{"formula": "Sn3Pb3Si2", "sg": "#156", "case": "under uniaxial strain of +2% in the [1-100] direction, other dimensions fixed", "xc": "DFT (PBE)", "energy relative to the unstrained cell [meV/atom]": 2.673, "uniaxial stress, positive in tension [GPa]": 1.138}
{"formula": "PbGeCSi", "sg": "#156", "case": "-3.6% (0001) biaxial strain, out-of-plane dimension fixed", "xc": "PW91", "remark": "doubtful: it includes the strain energy of another functional's geometry", "energy relative to the unstrained cell [meV/atom]": 67.81}
{"formula": "Sn3S5Se", "sg": "#156", "case": "ε_[0001] = -1.5%, uniaxial", "xc": "SevenNet-l3i5+D3(BJ) (machine-learned potential)", "energy relative to the unstrained cell [meV/atom]": 0.479, "uniaxial stress, positive in tension [GPa]": -0.464}
{"formula": "Fe2Pt2PdNi", "sg": "#8", "case": "ε_[100] = +2.4%, uniaxial", "xc": "PET-OMat-S (machine-learned potential)", "energy relative to the unstrained cell [meV/atom]": 5.248, "uniaxial stress, positive in tension [GPa]": 5.249}
{"formula": "Mg4ZrSnO8", "sg": "#10", "case": "(001) in-plane biaxial strain of +4.5%", "xc": "DFT (PBEsol)", "energy relative to the unstrained cell [meV/atom]": 34.11, "mean in-plane stress, positive in tension [GPa]": 9.964}
{"formula": "MgCdZn2Te4", "sg": "Cm", "case": "-1.5% biaxial strain in the (001) plane", "xc": "r2SCAN meta-GGA", "energy relative to the unstrained cell [meV/atom]": 2.993, "mean in-plane stress, positive in tension [GPa]": -0.979}
{"formula": "α-WO3", "sg": "#130", "case": "ε_[110] = +3%, uniaxial", "xc": "CHGNet 0.3.0 (machine-learned potential)", "remark": "doubtful", "energy relative to the unstrained cell [meV/atom]": 19.01, "uniaxial stress, positive in tension [GPa]": 14.52}
{"formula": "SiGe", "sg": "#156", "case": "+3.6% (0001) biaxial strain, out-of-plane dimension fixed", "xc": "DFT (PBEsol)", "energy relative to the unstrained cell [meV/atom]": 33.02, "mean in-plane stress, positive in tension [GPa]": 6.319}
{"formula": "SiO2", "sg": "#182", "case": "+2.4% (10-10) biaxial strain, out-of-plane dimension fixed", "xc": "SevenNet-0+D3(BJ) (machine-learned potential)", "energy relative to the unstrained cell [meV/atom]": 10.29, "mean in-plane stress, positive in tension [GPa]": 4.281}
{"formula": "In2GaPSb2", "sg": "I-4m2", "case": "-2% uniaxial strain along [001]", "xc": "DFT (PBEsol)", "energy relative to the unstrained cell [meV/atom]": 1.807, "uniaxial stress, positive in tension [GPa]": -0.963}
{"formula": "In", "sg": "#229", "case": "under uniaxial strain of +2% in the [111] direction, other dimensions fixed", "xc": "SevenNet-l3i5 (machine-learned potential)", "energy relative to the unstrained cell [meV/atom]": 1.057, "uniaxial stress, positive in tension [GPa]": 0.598}
{"formula": "Sc5N4P", "sg": "#166", "case": "(11-20) in-plane biaxial strain of +4.5%", "xc": "MACE-MPA-0 (machine-learned potential)", "energy relative to the unstrained cell [meV/atom]": 49.76, "mean in-plane stress, positive in tension [GPa]": 12.88}
{"formula": "Li2NbAsO6", "sg": "#146", "case": "ε_[0001] = +3%, uniaxial", "xc": "DFT (PBE)", "energy relative to the unstrained cell [meV/atom]": 3.013, "uniaxial stress, positive in tension [GPa]": 2.821}
{"formula": "SnGe", "sg": "#44", "case": "(001) in-plane biaxial strain of +1%", "xc": "GFN1-xTB (tight binding)", "energy relative to the unstrained cell [meV/atom]": 1.421, "mean in-plane stress, positive in tension [GPa]": 0.783}
{"formula": "MgZnSe2", "sg": "P63mc", "case": "+2.4% biaxial strain in the (0001) plane", "xc": "DFT-LDA", "energy relative to the unstrained cell [meV/atom]": 8.239, "mean in-plane stress, positive in tension [GPa]": 2.354}
{"formula": "LaLuO3", "sg": "P3m1", "case": "-1.6% biaxial strain in the (0001) plane", "xc": "MACE-MPA-0 (machine-learned potential)", "energy relative to the unstrained cell [meV/atom]": 6.012, "mean in-plane stress, positive in tension [GPa]": -4.218}
{"formula": "MoReS4", "case": "isolated sheet, ε_biax = -1.2% in plane", "xc": "MACE-MPA-0 (machine-learned potential)", "energy relative to the unstrained cell [meV/atom]": 5.598, "mean in-plane stress, positive in tension [N/m]": -2.523}
{"formula": "LiBiV2O7", "sg": "C2", "case": "-0.8% uniaxial strain along [001]", "xc": "MACE-MPA-0 (machine-learned potential)", "energy relative to the unstrained cell [meV/atom]": 0.208, "uniaxial stress, positive in tension [GPa]": -0.555}
{"formula": "RbSr3AsSe2", "sg": "#123", "case": "(001) in-plane biaxial strain of -2%", "xc": "PET-OMat-S (machine-learned potential)", "energy relative to the unstrained cell [meV/atom]": 6.083, "mean in-plane stress, positive in tension [GPa]": -1.395}
{"formula": "Hf3NbN4", "sg": "#166", "case": "-3% (0001) biaxial strain, out-of-plane dimension fixed", "xc": "RPBE", "energy relative to the unstrained cell [meV/atom]": 40.83, "mean in-plane stress, positive in tension [GPa]": -20.22}
{"formula": "ZrMoC2", "sg": "P4/mmm", "case": "+1.5% biaxial strain in the (001) plane, other dimensions held", "xc": "r2SCAN meta-GGA", "remark": "doubtful", "energy relative to the unstrained cell [meV/atom]": 10.72}
{"formula": "In8PAs7", "sg": "#146", "case": "ε_[1-100] = -1.5%, uniaxial", "xc": "PET-OMat-S+D3(BJ) (machine-learned potential)", "energy relative to the unstrained cell [meV/atom]": 1.214, "uniaxial stress, positive in tension [GPa]": -0.991}
{"formula": "Li2ZrN2", "sg": "P-3m1", "case": "+3% uniaxial strain along [11-20], other dimensions held", "xc": "DFT (PBEsol)", "energy relative to the unstrained cell [meV/atom]": 9.265, "uniaxial stress, positive in tension [GPa]": 10.08}
{"formula": "orthorhombic LaTaO4", "case": "(001) in-plane biaxial strain of +3%", "xc": "PET-MAD-S 1.6 (machine-learned potential)", "energy relative to the unstrained cell [meV/atom]": 17.27, "mean in-plane stress, positive in tension [GPa]": 6.680}